Computed values

1. a shorted capacitor of wurtzite AlN (0001) between Mo(111) electrodes, 8 cation planes thick, bcc Mo strained to fit the film, abrupt single-domain model: PBEsol on r2SCAN+rVV10 geometries (remark: the same calculation in r2SCAN+rVV10 missed its lab check; an electrode reconstructed; includes any change in the interface's bonding) change in the electron barrier on polarization switching (pointing away from the electrode minus toward it) 0.01 eV
2. shorted PbTiO3-based FeCAP (P4mm phase, (001) orientation) with Pt(001) electrodes, 21 cation planes thick, ending in TiO2, fcc Pt strained to fit the film, abrupt single-domain model: PBEsol on r2SCAN+rVV10 geometries (remark: the same calculation in r2SCAN+rVV10 missed its lab check; a band edge may be pinned at the Fermi level; includes any change in the interface's bonding) change in the electron barrier on polarization switching (pointing away from the electrode minus toward it) 0.46 eV
3. ferroelectric Pca2_1 Hf0.5Zr0.5O2(001) film sandwiched between N-terminated VN(111) electrodes under short-circuit conditions, 8 cation planes thick, ordered alloy, rock-salt VN strained to fit the film, abrupt single-domain model, polarization counted from cubic fluorite: r2SCAN+rVV10 (remark: this method missed its lab check; an electrode reconstructed; sensitive to spin; includes any change in the interface's bonding) change in the electron barrier on polarization switching (pointing away from the electrode minus toward it) -1.04 eV, change in the electron barrier on polarization switching (pointing away from the electrode minus toward it, scaled to a thick film) -0.78 eV, effective screening length -0.063 Å
4. short-circuited Pt(111)/wurtzite Al0.67Sc0.33N(0001)/Pt(111) capacitor, 6 cation planes thick, ordered alloy with zigzag chains of the rarer cation, fcc Pt strained to fit the film, abrupt single-domain model: PBEsol with a finer k-mesh on r2SCAN+rVV10 geometries (remark: the same calculation in r2SCAN+rVV10 missed its lab check; the film is so thin that its interfaces distort its middle; includes any change in the interface's bonding) change in the electron barrier on polarization switching (pointing away from the electrode minus toward it) -0.20 eV
5. (001)-oriented SrRuO3/P4mm-BaTiO3/SrRuO3 heterostructure with RuO2-terminated electrodes under short-circuit boundary conditions, 17 cation planes thick, ending in BaO, at -3% biaxial strain, cubic perovskite SrRuO3 strained to fit the film, abrupt single-domain model: TASK on r2SCAN+rVV10 geometries (remark: the same calculation in r2SCAN+rVV10 missed its lab check; sensitive to the k-mesh; sensitive to spin; carriers spilled into the film in r2SCAN+rVV10, so barriers and fields reflect a pinned band edge, not the interface; includes any change in the interface's bonding) change in the electron barrier on polarization switching (pointing away from the electrode minus toward it) 1.58 eV
6. short-circuited W(110)/wurtzite Al0.67Sc0.33N(0001)/W(110) capacitor, 6 cation planes thick, ordered alloy with zigzag chains of the rarer cation, bcc W strained to fit the film, abrupt single-domain model: PBEsol with a finer k-mesh on r2SCAN+rVV10 geometries (remark: the same calculation in r2SCAN+rVV10 missed its lab check; the film is so thin that its interfaces distort its middle; includes any change in the interface's bonding) change in the electron barrier on polarization switching (pointing away from the electrode minus toward it) -0.56 eV
7. a shorted capacitor of wurtzite Ga0.67Sc0.33N (0001) between Nb-ended NbN(111) electrodes, 8 cation planes thick, ordered alloy with zigzag chains of the rarer cation, rock-salt NbN strained to fit the film, abrupt single-domain model: RPBE on r2SCAN+rVV10 geometries (remark: the same calculation in r2SCAN+rVV10 missed its lab check; the electrode is strained by up to 6.2%; includes any change in the interface's bonding) change in the electron barrier on polarization switching (pointing away from the electrode minus toward it) 0.17 eV
8. a shorted capacitor of wurtzite AlN (0001) between Zr(0001) electrodes, 8 cation planes thick, hcp Zr strained to fit the film, single domain: PBEsol with a finer k-mesh on r2SCAN+rVV10 geometries (remark: the same calculation in r2SCAN+rVV10 missed its lab check; an electrode reconstructed; an interface reacted; includes any change in the interface's bonding) change in the electron barrier on polarization switching (pointing away from the electrode minus toward it) -0.43 eV
9. a shorted capacitor of wurtzite GaN (0001) between Cr(110) electrodes, 8 cation planes thick, bcc Cr strained to fit the film, single domain: RPBE on r2SCAN+rVV10 geometries (remark: the same calculation in r2SCAN+rVV10 missed its lab check; an interface reacted; sensitive to spin; carriers spilled into the film in r2SCAN+rVV10, so barriers and fields reflect a pinned band edge, not the interface; includes any change in the interface's bonding) change in the electron barrier on polarization switching (pointing away from the electrode minus toward it) -1.44 eV
10. shorted PbTiO3-based FeCAP (P4mm phase, (001) orientation) with Ag(001) electrodes, 17 cation planes thick, ending in TiO2, fcc Ag strained to fit the film, abrupt single-domain model: RPBE on r2SCAN+rVV10 geometries (remark: the same calculation in r2SCAN+rVV10 missed its lab check; the electrode is strained by up to 5.0%; carriers spilled into the film in r2SCAN+rVV10, so barriers and fields reflect a pinned band edge, not the interface; includes any change in the interface's bonding) change in the electron barrier on polarization switching (pointing away from the electrode minus toward it) 1.10 eV
11. TiN(110)/Pca2_1-Hf0.5Zr0.5O2(001)/TiN(110) heterostructure under short-circuit boundary conditions, 8 cation planes thick, ordered alloy, rock-salt TiN strained to fit the film, abrupt single-domain model, polarization counted from cubic fluorite: r2SCAN+rVV10 (remark: this method missed its lab check; includes any change in the interface's bonding) change in the electron barrier on polarization switching (pointing away from the electrode minus toward it) 1.13 eV, change in the electron barrier on polarization switching (pointing away from the electrode minus toward it, scaled to a thick film) 1.67 eV, effective screening length 0.135 Å
12. (001)-oriented ferroelectric PbTiO3 film (P4mm) sandwiched between short-circuited cobalt-terminated CoAl(001) electrodes, 17 cation planes thick, ending in TiO2, CsCl-type CoAl strained to fit the film, abrupt single-domain model: PBEsol with a finer k-mesh on r2SCAN+rVV10 geometries (remark: the same calculation in r2SCAN+rVV10 missed its lab check; carriers spilled into the film in r2SCAN+rVV10, so barriers and fields reflect a pinned band edge, not the interface; includes any change in the interface's bonding) change in the electron barrier on polarization switching (pointing away from the electrode minus toward it) 0.90 eV
13. shorted PbTiO3-based FeCAP (P4mm phase, (001) orientation) with Pd(001) electrodes, 16 cation planes thick, ending in TiO2 below and PbO above, fcc Pd strained to fit the film, abrupt single-domain model, at the top electrode: PBEsol on r2SCAN+rVV10 geometries (remark: the same calculation in r2SCAN+rVV10 missed its lab check; carriers spilled into the film in r2SCAN+rVV10, so barriers and fields reflect a pinned band edge, not the interface; includes any change in the interface's bonding) change in the electron barrier on polarization switching (pointing away from the electrode minus toward it) 0.70 eV
14. (001)-oriented ferroelectric PbTiO3 film (P4mm) sandwiched between short-circuited rhodium-terminated RhAl(001) electrodes, 16 cation planes thick, ending in TiO2 below and PbO above, CsCl-type RhAl strained to fit the film, abrupt single-domain model, at the bottom electrode: r2SCAN+rVV10 (remark: this method missed its lab check; the electrode is strained by up to 7.8%; carriers spilled into the film in r2SCAN+rVV10, so barriers and fields reflect a pinned band edge, not the interface; includes any change in the interface's bonding) change in the electron barrier on polarization switching (pointing away from the electrode minus toward it) 1.33 eV, change in the electron barrier on polarization switching (pointing away from the electrode minus toward it, scaled to a thick film) 1.54 eV, effective screening length 0.074 Å
15. short-circuited Al(111)/wurtzite Al0.67Sc0.33N(0001)/Al(111) capacitor, 6 cation planes thick, ordered alloy with zigzag chains of the rarer cation, fcc Al strained to fit the film, abrupt single-domain model: PBEsol on r2SCAN+rVV10 geometries (remark: the same calculation in r2SCAN+rVV10 missed its lab check; the film is so thin that its interfaces distort its middle; an electrode reconstructed; includes any change in the interface's bonding) change in the electron barrier on polarization switching (pointing away from the electrode minus toward it) -0.17 eV
16. orthorhombic (Pca2_1) Hf0.5Zr0.5O2(111) ferroelectric capacitor with Ru(0001) electrodes at zero bias, 6 cation planes thick, ordered alloy, hcp Ru strained to fit the film, abrupt single-domain model, polarization counted from cubic fluorite, with 1/2 O removed and 1/2 F added for each outermost cation at its top interface, at the bottom electrode: TASK on r2SCAN+rVV10 geometries (remark: the same calculation in r2SCAN+rVV10 missed its lab check; includes any change in the interface's bonding) change in the electron barrier on polarization switching (pointing away from the electrode minus toward it) -0.28 eV